Y8CoSn2 (C2/m, monoclinic), 119Sn Mössbauer spectrum; r²SCAN; Sn isomer shift relative to CaSnO3 or SnO2 1.77 mm/s; tin quadrupole splitting Δ -1.01 mm/s; principal component of the electric field gradient at the tin site 11.1 ×10²¹ V/m²; EFG asymmetry parameter η at the Sn site 0.77
LaPdAuSn (P63mc), 119Sn Mössbauer spectrum; r²SCAN; Sn isomer shift relative to CaSnO3 or SnO2 1.78 mm/s; tin quadrupole splitting Δ -0.07 mm/s; principal component of the electric field gradient at the tin site 0.87 ×10²¹ V/m²; EFG asymmetry parameter η at the Sn site 0.00
SrPd4AlSn2 (R-3m, rhombohedral), 119Sn Mössbauer spectrum; r²SCAN; Sn isomer shift relative to CaSnO3 or SnO2 1.68 mm/s; tin quadrupole splitting Δ -0.58 mm/s; principal component of the electric field gradient at the tin site 6.96 ×10²¹ V/m²; EFG asymmetry parameter η at the Sn site 0.00
LaYGaSn (Amm2), 119Sn Mössbauer spectrum; r²SCAN; Sn isomer shift relative to CaSnO3 or SnO2 1.80 mm/s; tin quadrupole splitting Δ 0.78 mm/s; principal component of the electric field gradient at the tin site 8.25 ×10²¹ V/m²; EFG asymmetry parameter η at the Sn site 0.97
Sc6NiSn2 (P-62m, hexagonal), 119Sn Mössbauer spectrum; r²SCAN; Sn isomer shift relative to CaSnO3 or SnO2 1.81 mm/s; tin quadrupole splitting Δ -1.35 mm/s; principal component of the electric field gradient at the tin site 16.3 ×10²¹ V/m²; EFG asymmetry parameter η at the Sn site 0.00
Cs2InSn2Br7 (I4/mmm, tetragonal), 119Sn Mössbauer spectrum; r2SCAN+rVV10; Sn isomer shift relative to CaSnO3 or SnO2 4.06 mm/s; tin quadrupole splitting Δ 0.05 mm/s; principal component of the electric field gradient at the tin site -0.61 ×10²¹ V/m²; EFG asymmetry parameter η at the Sn site 0.00
Au2Ga2Sn (P63/mmc, hexagonal), 119Sn Mössbauer spectrum; r²SCAN; Sn isomer shift relative to CaSnO3 or SnO2 2.24 mm/s; tin quadrupole splitting Δ -0.77 mm/s; principal component of the electric field gradient at the tin site 9.29 ×10²¹ V/m²; EFG asymmetry parameter η at the Sn site 0.00
Sc7SnS5 (Cmcm, orthorhombic), 119Sn Mössbauer spectrum; r²SCAN; Sn isomer shift relative to CaSnO3 or SnO2 1.82 mm/s; tin quadrupole splitting Δ -0.59 mm/s; principal component of the electric field gradient at the tin site 6.83 ×10²¹ V/m²; EFG asymmetry parameter η at the Sn site 0.49
KCuSnCl6 (P-31c), 119Sn Mössbauer spectrum; r2SCAN+rVV10; Sn isomer shift relative to CaSnO3 or SnO2 0.88 mm/s; tin quadrupole splitting Δ -0.01 mm/s; principal component of the electric field gradient at the tin site 0.134 ×10²¹ V/m²; EFG asymmetry parameter η at the Sn site 0.00
V5Fe6Sn (Immm, orthorhombic), 119Sn Mössbauer spectrum; r²SCAN; Sn isomer shift relative to CaSnO3 or SnO2 1.27 mm/s; tin quadrupole splitting Δ 0.19 mm/s; principal component of the electric field gradient at the tin site -2.27 ×10²¹ V/m²; EFG asymmetry parameter η at the Sn site 0.00
Ag2HgSnSeS3 (Cm, monoclinic), 119Sn Mössbauer spectrum; r2SCAN+rVV10; Sn isomer shift relative to CaSnO3 or SnO2 1.51 mm/s; tin quadrupole splitting Δ 0.07 mm/s; principal component of the electric field gradient at the tin site -0.81 ×10²¹ V/m²; EFG asymmetry parameter η at the Sn site 0.58
ScSnTaO6 (P42nm, tetragonal), 119Sn Mössbauer spectrum; r²SCAN; Sn isomer shift relative to CaSnO3 or SnO2 0.03 mm/s; tin quadrupole splitting Δ 0.34 mm/s; principal component of the electric field gradient at the tin site -4.06 ×10²¹ V/m²; EFG asymmetry parameter η at the Sn site 0.27